Calculations on an O atom (neighbours In at 2.07 Å (which has 5 O), In at 2.10 Å (5 O), In at 2.15 Å (7 O), In at 2.31 Å (5 O); 2.66 Å from the defect) at interstitial H (charge -1; as H on metal; nearest metals In at 1.9 Å, In at 2.0 Å, In at 2.8 Å, In at 2.8 Å and In at 3.1 Å) in a-In2O3 with r²SCAN ΔSCF (remark: not checked against measurements; a learned potential made the glass; usually not the lowest form at this charge; includes a lasting rearrangement of the glass; without the cell's charged background, about 0.2 eV higher per unit of positive charge) yield an O 1s XPS binding energy shift vs. the mean over O atoms in the defect-free film of -0.15 eV.